DFT results

BaCaSn3O8 [Cm] by r2SCAN+rVV10 → heat of formation -2.35 eV per atom